[DFT-PBEsol] trigonal ZrCo2P2 (space group P-3m1), +3% [11-20] uniaxial strain: density of states within about 0.2 eV of the Fermi level = 0.824 states/eV per atom, energy relative to the unstrained cell = 7.429 meV/atom, uniaxial stress, positive in tension = 5.960 GPa
[DFT-PBEsol] rhombohedral SrY2P (space group R-3m), in the CaY2P lattice: density of states within about 0.2 eV of the Fermi level = 1.003 states/eV per atom, mean Fermi velocity = 2.273 10⁵ m/s, Drude plasma energy (mean over directions) = 2.483 eV, Drude plasma energy (in the basal plane) = 2.730 eV, Drude plasma energy (along c) = 1.897 eV, resistivity times mean free path, ρλ (mean over directions) = 22.09 10⁻¹⁶ Ω m²
[DFT-HSE06] hexagonal germanium(IV) selenide (space group P63mc), ε_biax = -4.5% in the (0001) plane, all other strains zero: density of states within about 0.2 eV of the Fermi level = 0.109 states/eV per atom
[WC] cubic NiAl7 (space group Fm-3m), in the TiAl7 lattice (remark: doubtful: the k-mesh, or the interpolation on it, may be too coarse): density of states within about 0.2 eV of the Fermi level = 0.487 states/eV per atom
[DFT-PBEsol] ScRuNiAl (space group F-43m): density of states within about 0.2 eV of the Fermi level = 0.268 states/eV per atom, mean Fermi velocity = 3.558 10⁵ m/s
[DFT-PBEsol] CdPtAl5 (space group P4/mmm): density of states within about 0.2 eV of the Fermi level = 0.402 states/eV per atom, elastic constant C11 = 126.2 GPa, elastic constant C12 = 70.30 GPa, elastic constant C13 = 81.30 GPa, elastic constant C33 = 117.2 GPa, elastic constant C44 = -7.98 GPa
[mTASK] orthorhombic tungsten diphosphide, ε_biax = +2% in the (100) plane: density of states within about 0.2 eV of the Fermi level = 0.144 states/eV per atom
[optB86b-vdW] orthorhombic ScHf2N2 (space group Immm), in the ScTi2N2 lattice: density of states within about 0.2 eV of the Fermi level = 0.518 states/eV per atom